DFT results

Task: estimate the time-dependent r²SCAN result for W5B4C3 (#160).
Answer: main EELS peak energy (TDDFT) 27.3 eV

Q: What does time-dependent r²SCAN give for FeGeS (#31)?
A: The main EELS peak energy (TDDFT) is 21.9 eV.

Q: What does time-dependent r²SCAN give for Be4Si2PN7 (#5)?
A: The main EELS peak energy (TDDFT) is 25.1 eV.

Q: What does time-dependent r²SCAN give for Re2RuB6 (Cmcm)?
A: The main EELS peak energy (TDDFT) is 27.4 eV.

Task: estimate the time-dependent LDA result for LiAlSiS4 (#82).
Answer: main EELS peak energy (TDDFT) 18.9 eV

Q: What does time-dependent r²SCAN give for RuO2 (#136)?
A: The main EELS peak energy (TDDFT) is 31.5 eV.

Q: What does time-dependent r²SCAN give for WRuOs (#63)?
A: The main EELS peak energy (TDDFT) is 28.7 eV.

Q: What does time-dependent LDA give for Be2Al3BS8 (#81)?
A: The main EELS peak energy (TDDFT) is 19.8 eV.